Simulation summary

Crystal	System	Theory	Remark	Oxygen-17 quadrupolar coupling C_Q [MHz]	EFG tensor asymmetry
a-InGaZnO$_{4}$ model prepared by cooling at 270 K/ps	O atom (of a hydroxyl; neighbours Ga at 1.89 Å (which has 5 O), In at 2.27 Å (6 O), Ga at 2.31 Å (5 O); H at 1.002 Å; 1.0 Å from the defect) at interstitial H (charge +1; as a hydroxyl; nearest metals Ga at 2.5 Å, Ga at 2.6 Å, Ga at 2.7 Å, In at 2.8 Å and Zn at 2.8 Å)	r²SCAN	such values missed their lab check; a learned potential made the glass	-4.99	0.71